Computed values

- unsupported (111) nanosheet comprising 5 cationic layers of orthorhombic Pca21-ZrO2, polar axis c, with 1 H2O taken up on each face and 1 × (H⁺ taken off on the positive face and H⁺ added on the negative face) per 46 Å² cell: PBEsol on r2SCAN+rVV10 geometries (remark: not checked against measurements) specific surface energy (mean of both faces, relative to the crystal and free H2O at 0 K) 0.71 J/m^2, E_rel w.r.t. monoclinic P21/c bulk and H2O(g) at 0 K 254.6 meV per cation, parent bulk phase energy with the monoclinic (P21/c) bulk set to zero 52.3 meV per cation, ΔE per cell for H2O uptake by the bare film (ΔE < 0 is favorable) -3.328 eV
- slab model of the monoclinic Hf0.5Zr0.5O2 (110) surface (P21/c, free-standing, 8 cation layers), Hf and Zr in alternate planes, with 1 H2O taken up on each face per 38 Å² cell: PBEsol on r2SCAN+rVV10 geometries (remark: the same calculation in r2SCAN+rVV10 missed its lab check) specific surface energy (mean of both faces, relative to the crystal and free H2O at 0 K) 0.69 J/m^2, energy of adsorption on the initially bare film, per H2O (negative when energetically favoured) -1.815 eV